First-principles data

Within r2SCAN+rVV10, AgAu$_{2}$(0001) surface (P$\bar{3}$m1, no. 164) (14.1 Å film) is found to have a density of electronic states g(E) within roughly 0.2 eV on either side of the Fermi level of 0.261 states/eV per atom.
Within LDA, NbTiC$_{2}$(11$\bar{2}$0) surface (R$\bar{3}$m, no. 166) (4.6 Å film) is found to have a density of electronic states g(E) within roughly 0.2 eV on either side of the Fermi level of 0.545 states/eV per atom.